First-principles data

crystal; system; functional; remark; molecular E_ads, negative for exothermic adsorption [eV]
α-cristobalite SiO2(101) with 4.9 single silanols per nm²; "MoO2Cl2 adsorbed on a full inhibitor layer of (dimethylamino)trimethylsilane (bound by SiMe3(NMe2) + H* → SiC3H9* + C2H7N; 2.5 per nm²), 1.63 nm² cell"; HSE06-D3(BJ)//r²SCAN+rVV10; not checked against measurements; -0.54